DFT results

EuAlBS4 in I222 was studied in r²SCAN+U, with Eu²⁺ and U = 5 eV, where its position of the lowest empty 4f level by r2SCAN+U equals 10.9 eV and its position of the highest filled 4f level by r2SCAN+U equals 0.3 eV. Rb2ZnSiO4 in Pc was studied in PBE, where its net magnetic moment equals 0.00 μB per atom. Na2PdC2 in P-3m1 was studied in r²SCAN, where its volume equals 17.8 Å³ per atom. Within r²SCAN, ScCoC2 in P4/nmm is found to have a net magnetic moment of 0.00 μB per atom. Cu3PdO4 in C2/c was studied in r²SCAN, where its net magnetic moment equals 0.12 μB per atom. Be(BF4)F in Cmc2_1 was studied in r²SCAN, where its calculated band gap equals 9.26 eV. KOsF6 in R-3 was studied in r²SCAN+rVV10, where its largest atomic moment equals 1.41 μB, its magnetisation equals 0.00 T and its lead of parallel spins over the best other order equals -1 meV per magnetic atom. BiCmBr6 in Amm2 was studied in r²SCAN+rVV10, where its density equals 6.60 g/cm³, its energy above competing phases equals 9 meV/atom and its cohesive energy equals 3.37 eV/atom. Ca2CoTeO6 in P21/c was studied in r²SCAN+U, where its density equals 5.11 g/cm³ and its energy above competing phases equals -15 meV/atom. Within HSE06, K2Cu2GeS4 in P2/c is found to have a formation energy of -0.81 eV per atom. K2NiF5 in P4/mmm was studied in r²SCAN (remark: the magnetic order is undecided), where its net magnetic moment equals 0.00 μB per atom. When TbCuSi (AlB2 type, P6/mmm) is measured, the saturation moment per atom is 2.43 μB. TbCuSi in P6_3/mmc was studied in PBEsol (remark: 4f moments left out), where its net magnetic moment equals 0.00 μB per atom.